First-principles data

Task: estimate the r²SCAN result for Al₃Nb (Cmmm).
Answer: calculated band gap 0.00 eV
Experimentally, Al3Nb (tI8 (Al3Ti type), I4/mmm) has a band gap of 0 eV (a metal, no gap).

Task: estimate the PBE+U result for GeO₅V₂ (Cmc2₁).
Answer: net moment 0.00 μB per atom

Task: estimate the r²SCAN result for Nb3P (I-42m) (at 20 GPa) (remark: doubtful: the average over energy may be far from the value at the Fermi level itself, and can even change the other way).
Answer: density of states within about 0.4 eV of the Fermi level 0.744 states/eV per atom

Task: estimate the GGA-PBE result for NbO₄Ru (Cmmm).
Answer: density of states within about 0.2 eV of the Fermi level 0.563 states/eV per atom, spin polarisation near the Fermi level -45.47 % and largest spin moment on one atom 0.815 μB

Q: What does GGA-PBE give for D022 Al₃Zr?
A: The density is 4.041 g/cm³, the mean distance to the nearest neighbour is 2.801 Å, the lattice constant a is 3.961 Å, the lattice constant c is 9.020 Å and the mean distance from the Al site to its 12 nearest neighbours is 2.934 Å.
In the lab, Al3Zr (tetragonal, I4/mmm) shows a density of 4.1 g/cm³.

Q: What does optB86b-vdW give for a sheet of ZrSSe (remark: doubtful)?
A: The electron affinity is 5.32 eV.

Task: estimate the PET-OMAD-S (machine-learned potential) result for Se₅SnW (I4mm) (remark: without LO-TO splitting).
Answer: top optical phonon 310 cm⁻¹

Task: estimate the GGA-PBEsol result for Cr₂OSe (R-3m) (remark: not the ground state).
Answer: net moment 1.87 μB per atom

Task: estimate the GGA-PBEsol result for Mg2TiSiO6 (R3) (remark: doubtful).
Answer: hole mass (harmonic mean over directions) 2.027 m_e

Q: What does PBE+D3(BJ) give for ordered AlSe₀.₅S₀.₅ (P-6m2) (+1.6% equibiaxial strain in (0001), other strain components zero)?
A: The mean distance to the nearest neighbour is 2.401 Å, the shortest distance from Al to its first shell of neighbours is 2.358 Å and the longest distance from Al to its first shell of neighbours is 2.571 Å.

Q: What does r²SCAN give for C₂LuNi (Amm2)?
A: The density of states within about 0.2 eV of the Fermi level is 0.237 states/eV per atom and the mean Fermi velocity is 4.376 10⁵ m/s.

Task: estimate the GGA-PBEsol result for HfO₆Pb₂Zr (I4mm).
Answer: energy of formation -2.61 eV per atom

Task: estimate the AM05 result for BGaN₂ (P-4m2) (remark: without LO-TO splitting).
Answer: top optical phonon 947 cm⁻¹

Q: What does MACE-MPA-0 (machine-learned potential) give for Al₂GaInO₆ (R3) (remark: without LO-TO splitting)?
A: The top optical phonon is 670 cm⁻¹.

Task: estimate the GGA-PBE result for C₃Hf₂Ti (P-3m1).
Answer: density of states within about 0.2 eV of the Fermi level 0.146 states/eV per atom, shear modulus (Hill average) 177.6 GPa, Young's modulus (Hill average) 427.2 GPa, elastic constant C11 473.0 GPa, elastic constant C12 119.3 GPa and elastic constant C13 127.9 GPa

Task: estimate the MACE-MPA-0 (machine-learned potential) result for ordered Si₀.₅Sn₀.₅ (Cm).
Answer: volume 27.2 Å³ per atom